First-principles data

compound, space group, system, functional, remark, result
theta-Al2O3, -, O vacancy defect adjacent to O-site F, HSE06, at or just beyond a band edge in HSE06, (2-/1-) level relative to the valence band maximum 6.91 eV; (2-/1-) level's depth below the conduction band minimum -0.34 eV
Cd2SeS, P-4m2, Nd on Cd's site, HSE06, 4f levels left out, (0/1+) level relative to the valence band maximum 1.74 eV; (0/1+) level's depth below the conduction band minimum 0.02 eV
monoclinic Li4InAsO6, #5, antisite Li on the In sublattice, r2SCAN with HSE06 band edges, -, (2-/1-) level relative to the valence band maximum 1.92 eV; (2-/1-) level's depth below the conduction band minimum 2.97 eV
monoclinic KSnPS4, #14, antisite S on the Sn sublattice, HSE06, further charges may be stable, (2-/0) level relative to the valence band maximum 1.12 eV; (2-/0) level's depth below the conduction band minimum 1.44 eV
beta-Ga2O3, #12, "Ga-site As, Wyckoff position 4i (0.34, 0, 0.19)", r2SCAN with HSE06 band edges, further charges may be stable, (0/2+) level relative to the valence band maximum 2.86 eV; (0/2+) level's depth below the conduction band minimum 1.32 eV
β-TeO3, -, Te self-interstitial, r2SCAN with HSE06 band edges, -, (5+/6+) level relative to the valence band maximum 0.58 eV; (5+/6+) level's depth below the conduction band minimum 2.35 eV; (4+/5+) level relative to the valence band maximum 0.58 eV; (4+/5+) level's depth below the conduction band minimum 2.35 eV
α-quartz SiO2, #154, O-site S adjacent to O-site C, HSE06, C_O–S_O(-1) has rearranged away from the named sites; C_O–S_O(-2) has rearranged away from the named sites, (2-/1-) level relative to the valence band maximum 5.12 eV; (2-/1-) level's depth below the conduction band minimum 2.66 eV
baddeleyite (ZrO2), -, O-site N adjacent to O-site Cl, PBE0, the host may rearrange around Cl_O–N_O(+2), (2+/3+) level relative to the valence band maximum 2.16 eV; (0/2+) level relative to the valence band maximum 2.25 eV
cubic MgO, #225, O vacancy defect adjacent to Mg-site Ti, PBE0, Ti_Mg–v_O(+4) may not be converged, (3+/4+) level relative to the valence band maximum 1.95 eV
orthorhombic ordered In0.2Al0.8Sb, #44, In-site Co, HSE06, further charges may be stable, (2-/1-) level relative to the valence band maximum 1.54 eV; (2-/1-) level's depth below the conduction band minimum 0.07 eV
wurtzite GaN, P63mc, As on N's site next to interstitial H, r2SCAN, -, (1-/1+) level relative to the valence band maximum 2.07 eV
cubic ordered In0.75Al0.25Sb, #215, Sb-site O, HSE06, -, (1-/1+) level relative to the valence band maximum 0.38 eV; (1-/1+) level's depth below the conduction band minimum 0.46 eV
Cd2ZnS3, Imm2, In on Cd's site, r2SCAN with HSE06 band edges, -, (0/1+) level relative to the valence band maximum 2.34 eV; (0/1+) level's depth below the conduction band minimum 0.03 eV
Sc4In2O9, P-3c1, "Mg on Sc's site, site 4d at 1/3 2/3 0.31", r2SCAN with HSE06 band edges, further charges may be stable, (1-/0) level relative to the valence band maximum 0.94 eV; (1-/0) level's depth below the conduction band minimum 4.49 eV
Cd3Te2Se, Cc, Se vacancy, HSE06, -, (0/2+) level relative to the valence band maximum 0.95 eV; (0/2+) level's depth below the conduction band minimum 0.52 eV
Bi2GeO5, Cmc21, Sb on Ge's site, DD-RSH-CAM, -, (1-/1+) level relative to the valence band maximum 2.86 eV; (1-/1+) level's depth below the conduction band minimum 2.02 eV
monoclinic Bi2Te2O5(TeO3)2, #14, "Te-site Sb, atomic position 4e: 0.18, 0.64, 0.07", r2SCAN with HSE06 band edges, -, (1-/1+) level relative to the valence band maximum 1.72 eV; (1-/1+) level's depth below the conduction band minimum 2.34 eV
orthorhombic Li2(OH)I, #62, I vacancy defect, r2SCAN with HSE06 band edges, -, (0/1+) level relative to the valence band maximum 3.90 eV; (0/1+) level's depth below the conduction band minimum 1.55 eV; (1-/0) level relative to the valence band maximum 5.02 eV; (1-/0) level's depth below the conduction band minimum 0.43 eV
tetragonal MgP2, #96, Mg vacancy defect, HSE06, further charges may be stable, (0/1+) level relative to the valence band maximum 0.42 eV; (0/1+) level's depth below the conduction band minimum 1.73 eV; (1-/0) level relative to the valence band maximum 0.75 eV; (1-/0) level's depth below the conduction band minimum 1.40 eV; (2-/1-) level relative to the valence band maximum 1.19 eV; (2-/1-) level's depth below the conduction band minimum 0.97 eV
triclinic Au(SeO3)Cl, #2, "Cl-site S, Wyckoff position 2i (0.27, 0.2, 0.43)", HSE06, -, (0/1+) level relative to the valence band maximum 1.25 eV; (0/1+) level's depth below the conduction band minimum 1.51 eV; (1-/0) level relative to the valence band maximum 2.52 eV; (1-/0) level's depth below the conduction band minimum 0.23 eV
columbite-type MgNb2O6, -, "O-site Cl, Wyckoff 8d, x = 0.08, y = 0.12, z = 0.59", r2SCAN with HSE06 band edges, further charges may be stable, (0/1+) level relative to the valence band maximum 3.81 eV; (0/1+) level's depth below the conduction band minimum 1.39 eV
tetragonal SrCu2O4, #88, Sr-site Y, HSE06, further charges may be stable, (0/1+) level relative to the valence band maximum 1.60 eV; (0/1+) level's depth below the conduction band minimum 0.71 eV
triclinic SrSiO3, #2, "O-site C, Wyckoff position 2i (0.44, 0.69, 0.86)", HSE06, -, (3+/4+) level relative to the valence band maximum 0.49 eV; (3+/4+) level's depth below the conduction band minimum 5.70 eV; (2+/3+) level relative to the valence band maximum 0.70 eV; (2+/3+) level's depth below the conduction band minimum 5.49 eV; (1+/2+) level relative to the valence band maximum 1.26 eV; (1+/2+) level's depth below the conduction band minimum 4.93 eV
C9H5N3, P21/c, "Si on N's site, site 4e at 0.38 0.04 0.66", r2SCAN+rVV10 with HSE06 band edges, -, (0/1+) level relative to the valence band maximum 0.77 eV; (0/1+) level's depth below the conduction band minimum 2.36 eV
M-type LuTaO4, -, H interstitial, r2SCAN with HSE06 band edges, -, (1-/1+) level relative to the valence band maximum 4.03 eV; (1-/1+) level's depth below the conduction band minimum 1.69 eV
cubic Au3NbTe4, #215, Te-site I, HSE06, -, (0/1+) level relative to the valence band maximum 0.85 eV; (0/1+) level's depth below the conduction band minimum 0.72 eV; (1-/0) level relative to the valence band maximum 1.25 eV; (1-/0) level's depth below the conduction band minimum 0.33 eV
4H-SiC, -, C-site S adjacent to C-site S, r2SCAN, -, (2+/3+) level relative to the valence band maximum 1.48 eV; (1+/2+) level relative to the valence band maximum 2.03 eV; (0/1+) level relative to the valence band maximum 2.30 eV
trigonal BaSr2MgSi2O8, #164, Si-site Al, r2SCAN with HSE06 band edges, -, (0/1+) level relative to the valence band maximum 0.08 eV; (0/1+) level's depth below the conduction band minimum 6.58 eV; (1-/0) level relative to the valence band maximum 1.17 eV; (1-/0) level's depth below the conduction band minimum 5.49 eV
monoclinic SrSiN2, #14, Si-site Al, r2SCAN with HSE06 band edges, further charges may be stable, (1-/0) level relative to the valence band maximum 0.59 eV; (1-/0) level's depth below the conduction band minimum 3.48 eV
ferroelectric orthorhombic HfO2, -, Hf-site Y adjacent to Hf-site Si, PBE0, -, (1-/0) level relative to the valence band maximum 1.43 eV; (3-/1-) level relative to the valence band maximum 5.62 eV
chalcopyrite CuGaTe2, -, Cu-site Ni, r2SCAN+rVV10 with HSE06 band edges, -, (0/1+) level relative to the valence band maximum 0.29 eV; (0/1+) level's depth below the conduction band minimum 1.10 eV; (1-/0) level relative to the valence band maximum 0.80 eV; (1-/0) level's depth below the conduction band minimum 0.60 eV
monoclinic CaMg3GeN4, #8, Ge-site Al, r2SCAN with HSE06 band edges, -, (1-/0) level relative to the valence band maximum 0.09 eV; (1-/0) level's depth below the conduction band minimum 2.24 eV